AgNCO [No. 63], chromium dopant on a silver site, 1 in 8 | M05-2X | total magnetization of the cell: 5 μB | maximum spin magnetic moment on a single atom: 4.214 μB
MgZn2O3 [P-3m1], neutral Mg vacancy, 48-atom cell | DFT-r2SCAN (remark: doubtful) | total magnetization of the cell: 0.492 μB | maximum spin magnetic moment on a single atom: 0.098 μB
NaY2AgSe4 [No. 10], neutral silver antisite on the selenium site (next to 1 Ag, 2 Na and 3 Y), 32-atom cell | DD-r²SCANH (remark: doubtful) | total magnetization of the cell: 0.000 μB | maximum spin magnetic moment on a single atom: 0.000 μB
Cu2CdSnTe4 [I-42m], Mn substituting for Cu, 25% Mn | DFT-r2SCAN (remark: doubtful: the moment doesn't fit the electron count, so bands are partly filled on this k-mesh) | total magnetization of the cell: 4.293 μB | maximum spin magnetic moment on a single atom: 4.407 μB
BaAgF5 [P-1], O substituting for F (site 2 of 5), 1 in 20 | mBEEF | total magnetization of the cell: 1 μB | maximum spin magnetic moment on a single atom: 0.825 μB
Na2ScCrSe4 [No. 10], neutral sodium vacancy defect (site 1 of 2), 32-atom cell | SOGGA11 (remark: doubtful: the moment doesn't fit the electron count, so bands are partly filled on this k-mesh) | total magnetization of the cell: 11.29 μB | maximum spin magnetic moment on a single atom: 2.882 μB
YAgTe2O8 [No. 82], vanadium dopant on a tellurium site (site 1 of 2), 1 in 8 | DD-r²SCANH | total magnetization of the cell: 1 μB
two-layer pseudowollastonite (CaSiO3), platinum dopant on a silicon site (site 1 of 2), 1 in 6 | WC | total magnetization of the cell: 2 μB | maximum spin magnetic moment on a single atom: 0.845 μB
BaCdS2 [Pnma], neutral Cd vacancy, 32-atom cell | DFT-PBEsol (remark: doubtful) | total magnetization of the cell: 0.426 μB | maximum spin magnetic moment on a single atom: 0.064 μB
antiperovskite Rb3AuO [No. 221], neutral hydrogen interstitial, 40-atom cell | r²SCAN+D3(BJ) (remark: doubtful) | total magnetization of the cell: 1 μB
scheelite LuVO4, tin dopant on a vanadium site, 1 in 4 | r²SCAN+D3(BJ)-ATM | total magnetization of the cell: 1 μB | maximum spin magnetic moment on a single atom: 0.145 μB
InHS [No. 2], neutral hydrogen vacancy defect, 24-atom cell | PBEsol+SOC | total magnetization of the cell: 1 μB | largest absolute orbital contribution to an atom's magnetic moment: 0.000 μB
RbLiCrO4 [P31c], F substituting for O (5-fold site), 12.5% F | DFT-PBEsol | total magnetization of the cell: 1 μB | maximum spin magnetic moment on a single atom: 0.725 μB
Ac2SiBr2, neutral Ac vacancy in a sheet, 35-atom cell | DFT-PBEsol (remark: doubtful) | total magnetization of the cell: 1 μB
orthorhombic SiS2 [Ibam], Li substituting for Si, 1 in 12 | rVV10 | total magnetization of the cell: 1 μB | maximum spin magnetic moment on a single atom: 0.298 μB
MnZn3Te4 [No. 111], antimony dopant on a tellurium site, 1 in 16 | DFT-HSE06 (remark: doubtful) | total magnetization of the cell: 1 μB